monoclinic Cs2TiSnW2O8(AsO4)2 (Pm, No. 6)
functional: DFT-r2SCAN
formation enthalpy: -2.11 eV/atom

tetragonal Cd2AsI (P-4m2, No. 115)
functional: r2SCAN+rVV10
formation enthalpy: -0.33 eV/atom

rhombohedral Rb3TlRe4Se10 (R3, No. 146)
functional: r2SCAN+rVV10
formation enthalpy: -0.71 eV/atom

trigonal BaPbBiAsF4 (P3m1, No. 156)
functional: rev-vdW-DF2
formation enthalpy: -2.33 eV/atom

monoclinic SrCaMgAl3Si3P (Pm, No. 6)
functional: DFT-r2SCAN
formation enthalpy: -0.53 eV/atom

monoclinic CaLu2O4 (P2/m, No. 10)
functional: DFT-HSE06
formation enthalpy: -3.31 eV/atom

monoclinic Al6O3(PO4)4 (C2, No. 5)
functional: PBE0
formation enthalpy: -2.82 eV/atom

orthorhombic AlVO4 (Cmm2, No. 35)
functional: DFT-r2SCAN
formation enthalpy: -2.81 eV/atom